DFT results

Q: What does DFT (PBEsol) give for CoGe4Ni4Ru2 (P3m1)?
A: The density of states within about 0.4 eV of the Fermi level is 0.827 states/eV per atom.

Task: estimate the DFT (PBEsol) result for CoNiSi4 (Pmmn) (biaxial ε_∥ = +1.5%, (100) plane).
Answer: density of states within about 0.4 eV of the Fermi level 0.206 states/eV per atom, energy relative to the unstrained cell 5.259 meV/atom and mean in-plane stress, positive in tension 4.513 GPa